Calculations on Ge substituting for Al in TiCuAl4 (space group I4/mmm) (6.25% Ge) with PBEsol yield a mean density of states in a window of roughly ±0.4 eV centred on E_F of 0.747 states/eV per atom.
With PBEsol, we obtain for AlGaN2Ti4 (space group P-6m2) a mean density of states in a window of roughly ±0.4 eV centred on E_F of 0.434 states/eV per atom.